formula & space group & system & method & remark & result & measured \\
\hline
B4 Mn1 Nb1 Ta1 & Imm2 & - & HISS & - & electronic DOS in a window of about ±0.4 eV centered on the Fermi energy 0.185 states/eV per atom; spin polarisation of the electronic states near the Fermi level 9.45 %; largest on-site spin moment 3.365 Bohr magnetons & - \\
HfZrMoRh & P4mm & Pd substituting for Rh, 1 in 8 & DFT-r2SCAN & - & electronic DOS in a window of about ±0.4 eV centered on the Fermi energy 0.744 states/eV per atom & - \\
Bi2 Fe1 Zr6 & P31m & neutral Zr vacancy (VZr) (14-fold site), 27 atoms per supercell & HISS & - & electronic DOS in a window of about ±0.4 eV centered on the Fermi energy 0.555 states/eV per atom & - \\
Sr2AgCu3Sb4 & P-4m2 & - & r2SCAN+D4+SOC & - & electronic DOS in a window of about ±0.4 eV centered on the Fermi energy 0.289 states/eV per atom & - \\
Ni2 S4 V1 & Imma & - & DFT (LDA) & - & electronic DOS in a window of about ±0.4 eV centered on the Fermi energy 0.622 states/eV per atom; spin polarisation of the electronic states near the Fermi level 5.55 %; largest on-site spin moment 0.577 Bohr magnetons & - \\
In1 N3 Zr4 & P6$_3$/mmc & substitutional C impurity at the N site (CN) (site 2 of 2), 1 of 18 replaced & DFT (LDA) & - & electronic DOS in a window of about ±0.4 eV centered on the Fermi energy 0.279 states/eV per atom & - \\
Ga1 Mg1 & P$\bar{1}$ & - & DFT (LDA) & - & electronic DOS in a window of about ±0.4 eV centered on the Fermi energy 0.314 states/eV per atom & - \\
Al1 C2 In1 V4 & P$\bar{6}$m2 & substitutional Ga impurity at the In site (Ga$_{In}$), 1 of 4 replaced & DFT (LDA) & - & electronic DOS in a window of about ±0.4 eV centered on the Fermi energy 0.614 states/eV per atom & - \\
N3 Ti1 V1 Zr1 & P3m1 & substitutional C impurity at the N site (C$_{N}$) (next to 3 V and 3 Zr), 16.7% C doping & DFT (LDA) & - & electronic DOS in a window of about ±0.4 eV centered on the Fermi energy 0.488 states/eV per atom & - \\
Nb4 Si5 Ta2 & C2/c & neutral Nb vacancy (VNb) (16-fold site), 44 atoms per supercell & r2SCAN+SOC & - & electronic DOS in a window of about ±0.4 eV centered on the Fermi energy 0.442 states/eV per atom & - \\
N5 Nb4 & I4/m & substitutional Na impurity at the Nb site (NaNb), 25% Na doping & DFT-PBEsol & - & electronic DOS in a window of about ±0.4 eV centered on the Fermi energy 0.182 states/eV per atom & - \\
In2 Te1 & Cmcm & - & DFT-PBEsol & - & electronic DOS in a window of about ±0.4 eV centered on the Fermi energy 0.347 states/eV per atom & - \\
Au8 In1 & C2/m & neutral Au vacancy (VAu) (site 2 of 3), 27 atoms per supercell & DFT-r2SCAN & - & electronic DOS in a window of about ±0.4 eV centered on the Fermi energy 0.291 states/eV per atom & - \\
C2 Hf4 N3 Ti1 & Immm & substitutional P impurity at the C site (PC), 1 of 6 replaced & DFT-HSE06 & - & electronic DOS in a window of about ±0.4 eV centered on the Fermi energy 0.266 states/eV per atom & - \\
Ag1 Pt5 Zn6 & Cmmm & - & DFT-r2SCAN & - & electronic DOS in a window of about ±0.4 eV centered on the Fermi energy 0.213 states/eV per atom & - \\
Ga2 Mn1 Rh1 Ru2 & C2/m & - & DFT-r2SCAN & not the ground state & electronic DOS in a window of about ±0.4 eV centered on the Fermi energy 0.545 states/eV per atom; spin polarisation of the electronic states near the Fermi level 36.22 %; largest on-site spin moment 3.606 Bohr magnetons; ΔE$_{mix}$ vs. Cmmm MnRh$_3$Ga$_2$ and Cmmm MnRu$_3$Ga$_2$ 2.745 meV/atom & - \\
Ni1 Pd6 Sn1 & P4/mmm & - & DFT-PBEsol & doubtful: the average over energy may be far from the value at the Fermi level itself, and can even change the other way & electronic DOS in a window of about ±0.4 eV centered on the Fermi energy 1.340 states/eV per atom & - \\
B2 C1 Rh2 Th1 & I4/mmm & substitutional S impurity at the B site (SB), 1 of 10 replaced & DFT-HSE06 & - & electronic DOS in a window of about ±0.4 eV centered on the Fermi energy 0.218 states/eV per atom & - \\
LaZr4Se8 & R-3m & W substituting for Zr (site 2 of 2), 1 in 16 & DFT-r2SCAN & - & electronic DOS in a window of about ±0.4 eV centered on the Fermi energy 0.382 states/eV per atom & - \\
Mn5 Ni1 S8 & I$\bar{4}$m2 & substitutional Zn impurity at the Mn site (ZnMn) (4-fold site), 1 of 10 replaced & DFT-PBEsol & - & electronic DOS in a window of about ±0.4 eV centered on the Fermi energy 0.518 states/eV per atom; total magnetization of the cell 15 Bohr magnetons; largest on-site spin moment 3.166 Bohr magnetons & - \\
Bi1 Co1 La3 & R$\bar{3}$m & substitutional Ru impurity at the Co site (RuCo), 1 of 7 replaced & optPBE-vdW & - & electronic DOS in a window of about ±0.4 eV centered on the Fermi energy 0.934 states/eV per atom & - \\
NiAl12 & Im-3 & - & DFT-PBEsol & - & electronic DOS in a window of about ±0.4 eV centered on the Fermi energy 0.398 states/eV per atom & - \\
Nb5Ir7 & Pmm2 & - & HSEsol & - & electronic DOS in a window of about ±0.4 eV centered on the Fermi energy 0.653 states/eV per atom & - \\
A15 Cr$_3$Rh & - & - & DFT-r2SCAN & doubtful: the cells may be in different spin or electronic states, so their differences needn't come from the stated change & electronic DOS in a window of about ±0.4 eV centered on the Fermi energy 1.377 states/eV per atom & - \\
Al1 Cu1 Rh2 & P4/mmm & - & DFT-PBEsol & - & electronic DOS in a window of about ±0.4 eV centered on the Fermi energy 0.832 states/eV per atom & - \\
Co1 Ni3 & P6$_3$/mmc & - & PBEsol+SOC & - & electronic DOS in a window of about ±0.4 eV centered on the Fermi energy 1.424 states/eV per atom; largest on-site spin moment 1.738 Bohr magnetons; maximum on-site orbital magnetic moment (absolute value) 0.085 Bohr magnetons & Co1 Ni3 (Fm-3m): ordered moment = 1.9 μB (for Co, neutron diffraction) \\
Co1 Mo2 Ti3 & P4/mmm & neutral Ti on the Co site (TiCo), 24 atoms per supercell & DFT-r2SCAN & doubtful & electronic DOS in a window of about ±0.4 eV centered on the Fermi energy 1.085 states/eV per atom; spin polarisation of the electronic states near the Fermi level -1.81 %; largest on-site spin moment 1.149 Bohr magnetons & - \\
Hf3 O1 Zr1 & Pm$\bar{3}$m & - & LAK & - & electronic DOS in a window of about ±0.4 eV centered on the Fermi energy 0.627 states/eV per atom & - \\
ScPt2Zn2Ga2 & R-3m & - & DFT-HSE06 & - & electronic DOS in a window of about ±0.4 eV centered on the Fermi energy 0.347 states/eV per atom & - \\
Ni1 Si1 & Pmmn & - & r2SCAN+rVV10 & - & electronic DOS in a window of about ±0.4 eV centered on the Fermi energy 0.256 states/eV per atom & - \\
Ca2 Ni2 Zn1 & Immm & neutral Ni vacancy (VNi), 40 atoms per supercell & HISS & - & electronic DOS in a window of about ±0.4 eV centered on the Fermi energy 0.355 states/eV per atom & - \\
C3 Si1 W4 & P6$_3$/mmc & substitutional In impurity at the Si site (InSi), 25% In doping & DFT-PBEsol & - & electronic DOS in a window of about ±0.4 eV centered on the Fermi energy 0.516 states/eV per atom & - \\